First-principles data

(10-14) Ti2CN surface [R-3m, No. 166], Ti2CN-terminated, with Ti2CN beneath; r2SCAN meta-GGA; WF 3.41 eV
(0001) Cu4Ti7S16 surface [R3m, No. 160], terminated by a half-occupied layer of Cu, with Cu, 4 S, 3 Ti, 4 S and Ti beneath; r2SCAN meta-GGA; WF 4.94 eV
La3Ni3Zn [Cmcm], (010) surface, ending in 2 La over Ni; r2SCAN meta-GGA; WF 2.16 eV
(100) MnSn2 surface [I4/mcm, No. 140], terminated by 0.75 Sn (out of Sn), with Sn beneath; r2SCAN meta-GGA; WF 4.17 eV
In [Fm-3m], (110) surface, ending in half a plane of In over In; r2SCAN meta-GGA; WF 3.95 eV; vs measured: In (I4/mmm): work function = 4.09 eV (polycrystal, photoelectric effect)
alpha-ThSi2-type LaGe2 [I41/amd], (001) surface, ending in Ge over La; r2SCAN meta-GGA; WF 4.24 eV
Nb5Si3 [I4/mcm], (112) surface, ending in Si over 2 Nb; r2SCAN meta-GGA; WF 4.29 eV
(001) CePt surface [Cmcm, No. 63], CePt-terminated, with CePt beneath; r2SCAN meta-GGA; WF 3.04 eV
(112) Cu3AlSe4 surface [I-42m, No. 121], terminated by 4 Se, with Cu3Al beneath; r2SCAN meta-GGA; WF 6.17 eV
Rh2CoSn [I4/mmm], (101) surface, ending in half a plane of Sn over Rh; r2SCAN meta-GGA; WF 4.61 eV
(100) ScZr3N surface [Pm-3m, No. 221], ScZr-terminated, with Zr2N beneath; r2SCAN meta-GGA; WF 3.26 eV
C14 TiZn2 [P63/mmc], (0001) surface, ending in Ti over Zn; r2SCAN meta-GGA; WF 4.05 eV
AgCuZnGeTe4 [I-4], (001) surface, ending in half a plane of Te over AgCu; r²SCAN+rVV10; WF 5.08 eV
YWN2 [Pnma], (001) surface, ending in N over W; r2SCAN meta-GGA; WF 4.27 eV
(101) La3Ni2P2N3 surface [I4/mmm, No. 139], Ni-terminated, with P beneath; r2SCAN meta-GGA; WF 3.39 eV
YSc [Pmma], (101) surface, ending in half a plane of Sc over Y; r2SCAN meta-GGA; WF 3.20 eV